Simulation summary

Ba2Y2Bi2S (100) surface (space group I4/mmm), 10.3 Å film by PBEsol → work function φ 2.6 eV
TaSe2 (tantalum diselenide) (space group P-6m2), substitutional ruthenium on the tantalum site (site 1 of 3), 1 in 16 by r2SCAN (remark: doubtful: the cells may differ in a second way, such as a distortion that only some of them made, so their differences needn't come from the stated change) → density of states N(E) averaged over approximately E_F ± 0.4 eV 0.485 states/eV per atom